NbWSi₄ (Amm2, orthorhombic) was studied in PET-OMat-S (machine-learned potential), where its formation energy equals -0.20 eV/atom.
SnS₂ (P6₃/mmc, hexagonal) was studied in PBE+D3, where its formation energy equals -0.21 eV/atom. In experiments on SnS2 (P-3m1), the formation enthalpy is -167.4 kJ/mol, or -0.5783 eV/atom (298 K).
Within DFT (LDA), CoBr₂ (P3̄m1, trigonal) (FM ordering) is found to have a formation energy of -0.67 eV/atom. Measurements on CoBr2 (P-3m1) find a formation enthalpy of -55.5 kcal/mol (298 K).
Within PET-OMAD-S (machine-learned potential), Cu6TaNbSe8 (P-42m) is found to have a formation energy of -0.49 eV/atom.